The (0001) surface of Fe2Ga3 (P-3m1) (14.6 Å film) was studied in HSE06, where its theoretical band gap equals 0.00 eV.

The (001) surface of aragonite CaCO3 (Pnma) (7.9 Å film) was studied in PBEsol, where its theoretical band gap equals 4.18 eV.

Within PBEsol, Ti2TaMoC3 (P-1) is found to have a theoretical band gap of 0.00 eV.

BaTa2Se2S4 (#8) was studied in DD-RSH-CAM, where its theoretical band gap equals 1.84 eV.

The (101) surface of Hf4CuGa (#124) (8.1 Å film) was studied in HSE06, where its theoretical band gap equals 0.00 eV.

Within WC, the (0001) surface of Rh2In3 (#164) (21.9 Å film) is found to have a theoretical band gap of 0.00 eV.

Within HSE06, the (010) surface of PdCu5Zn6 (Cmmm) (5.7 Å film) is found to have a theoretical band gap of 0.00 eV.

Within r2SCAN+SOC, Ti4GeSi (P4/mcc) is found to have a theoretical band gap of 0.00 eV.

Within HSEsol, the (100) surface of Ca2LaIr (#62) (3.8 Å film) is found to have a theoretical band gap of 0.00 eV.

Cs3Ag2I (#15) was studied in HSE06, where its theoretical band gap equals 2.07 eV.

The (110) surface of Ti3CrRu4 (P4/mmm) (8.6 Å film) was studied in PBEsol, where its theoretical band gap equals 0.00 eV.

Within r2SCAN+D3(BJ)-ATM, the (0001) surface of MgZrO3 (magnesium zirconium trioxide) (#148) (9.4 Å film) is found to have a theoretical band gap of 4.78 eV.